Computed values

FeMg₂Al₃Ga₃ [P-62m, No. 189]; DFT-PBEsol; density 4.282 g/cm³; mean distance to the nearest neighbour 2.597 Å; lattice constant a 7.539 Å; lattice constant c 3.109 Å; mean distance from the Mg site to its 9 nearest neighbours 2.904 Å
InB₆Sb₇ [R3, No. 146]; DFT-HSE06; density 6.196 g/cm³; mean distance to the nearest neighbour 2.300 Å; lattice constant a 10.10 Å; lattice constant c 9.384 Å; mean distance from the B site to its 4 nearest neighbours 2.296 Å